Task: estimate the r2SCAN+rVV10 with HSE06 band edges result for the cubic CsPbCl3(100)/tetragonal ZnGa2Te4(001) heterojunction.
Answer: hole barrier from the film into the substrate -0.291 eV and electron barrier from the substrate into the film -0.278 eV

Q: What does r2SCAN+rVV10 with HSE06 band edges give for the cubic K2O(110)/monoclinic HfSe3(001) heterojunction, coincidence cell 2?
A: The hole barrier from the film into the substrate is -0.530 eV and the electron barrier from the substrate into the film is 1.86 eV.

Task: estimate the r2SCAN+rVV10 with HSE06 band edges result for the rhombohedral KErTe2(10-14)/cubic Sc2O3(110) heterojunction (remark: 4f levels left out).
Answer: hole barrier from the film into the substrate 3.41 eV and electron barrier from the substrate into the film -0.634 eV

Q: What does r2SCAN+rVV10 with HSE06 band edges give for I-42d AgGaS2(101) on I-42d AgAlS2(101)?
A: The hole barrier from the film into the substrate is 0.341 eV and the electron barrier from the substrate into the film is -0.580 eV.

Q: What does r2SCAN+rVV10 with HSE06 band edges give for the orthorhombic MoO3(100)/tetragonal BaS3(100) heterojunction?
A: The hole barrier from the film into the substrate is -2.81 eV and the electron barrier from the substrate into the film is -2.06 eV.

Task: estimate the r2SCAN+rVV10 with HSE06 band edges result for the tetragonal CuGaSe2(110)/spinel MgSc2S4(110) heterojunction.
Answer: hole barrier from the film into the substrate 1.56 eV and electron barrier from the substrate into the film 0.313 eV

Q: What does r2SCAN+rVV10 with HSE06 band edges give for the trigonal CaO2H2(0001)/hexagonal GaS(0001) heterojunction?
A: The hole barrier from the film into the substrate is -0.0333 eV and the electron barrier from the substrate into the film is 3.83 eV.

Task: estimate the r2SCAN+rVV10 with HSE06 band edges result for the cubic CdTe(100)/orthorhombic CaSc2O4(001) heterojunction, coincidence cell 2.
Answer: hole barrier from the film into the substrate 1.96 eV and electron barrier from the substrate into the film -1.94 eV

Q: What does r2SCAN+rVV10 with HSE06 band edges give for Fm-3m HfO2(110) on Pmc21 ScAlN2(110) [wurtzite (10-10)]?
A: The hole barrier from the film into the substrate is -0.942 eV and the electron barrier from the substrate into the film is 0.280 eV.

Q: What does r2SCAN+rVV10 with HSE06 band edges give for P-3m1 Nd2O2Se(01-11) on Pmc21 AlInN2(100) [wurtzite (11-20)] (remark: 4f levels left out)?
A: The hole barrier from the film into the substrate is 0.429 eV and the electron barrier from the substrate into the film is 0.896 eV.

Q: What does r2SCAN+rVV10 with HSE06 band edges give for P-3m1 ZrSe2(0001) on Pmc21 InGaN2(010) [wurtzite (10-10)]?
A: The hole barrier from the film into the substrate is 0.318 eV and the electron barrier from the substrate into the film is -0.431 eV.

Q: What does r2SCAN+rVV10 with HSE06 band edges give for the cubic InP(110)/hexagonal AgCoO2(10-10) heterojunction?
A: The hole barrier from the film into the substrate is 0.809 eV and the electron barrier from the substrate into the film is -0.604 eV.

Q: What does r2SCAN+rVV10 with HSE06 band edges give for Fm-3m HgF2(100) on F-43m AlSb(100)?
A: The hole barrier from the film into the substrate is -2.43 eV and the electron barrier from the substrate into the film is -1.50 eV.

Task: estimate the r2SCAN+rVV10 with HSE06 band edges result for the orthorhombic OsAs2(010)/hexagonal MoTe2(0001) heterojunction.
Answer: hole barrier from the film into the substrate -0.232 eV and electron barrier from the substrate into the film -0.186 eV

Task: estimate the r2SCAN+rVV10 with HSE06 band edges result for the rhombohedral Ga2O3(01-12)/perovskite YScO3(110) heterojunction.
Answer: hole barrier from the film into the substrate -0.942 eV and electron barrier from the substrate into the film -2.61 eV

Q: What does r2SCAN+rVV10 with HSE06 band edges give for the monoclinic Ga2O3(100)/tetragonal LaCuOSe(100) heterojunction?
A: The hole barrier from the film into the substrate is -3.05 eV and the electron barrier from the substrate into the film is -1.51 eV.

Q: What does r2SCAN+rVV10 with HSE06 band edges give for P63mc BeO(11-20) on P63mc CdSe(10-10)?
A: The hole barrier from the film into the substrate is -2.71 eV and the electron barrier from the substrate into the film is 5.43 eV.

Q: What does r2SCAN+rVV10 with HSE06 band edges give for the rhombohedral CrI3(0001)/rhombohedral RbLuSe2(0001) heterojunction?
A: The hole barrier from the film into the substrate is -0.918 eV and the electron barrier from the substrate into the film is -2.09 eV.

Task: estimate the r2SCAN+rVV10 with HSE06 band edges result for the hexagonal WSe2(0001)/monoclinic AlWO4(20-1) heterojunction.
Answer: hole barrier from the film into the substrate 2.11 eV and electron barrier from the substrate into the film 1.19 eV

Task: estimate the r2SCAN+rVV10 with HSE06 band edges result for the trigonal Te(10-10)/tetragonal Cu2ZnGeS4(110) heterojunction.
Answer: hole barrier from the film into the substrate 0.688 eV and electron barrier from the substrate into the film -0.562 eV

Task: estimate the r2SCAN+rVV10 with HSE06 band edges result for the tetragonal BaSrTi2O6(100) [perovskite (110)]/tetragonal CuInSe2(110) heterojunction.
Answer: hole barrier from the film into the substrate -2.94 eV and electron barrier from the substrate into the film -0.379 eV

Task: estimate the r2SCAN+rVV10 with HSE06 band edges result for P63/mmc MoTe2(0001) on Pbam Pb3O4(110).
Answer: hole barrier from the film into the substrate 0.617 eV and electron barrier from the substrate into the film 0.0833 eV

Q: What does r2SCAN+rVV10 with HSE06 band edges give for the orthorhombic Bi2TeO6(110)/rhombohedral MgAl2Se4(0001) heterojunction?
A: The hole barrier from the film into the substrate is -1.53 eV and the electron barrier from the substrate into the film is -0.523 eV.

Q: What does r2SCAN+rVV10 with HSE06 band edges give for the cubic GaAs(111)A/trigonal La2O3(0001) heterojunction, coincidence cell 2?
A: The hole barrier from the film into the substrate is 3.26 eV and the electron barrier from the substrate into the film is -0.707 eV.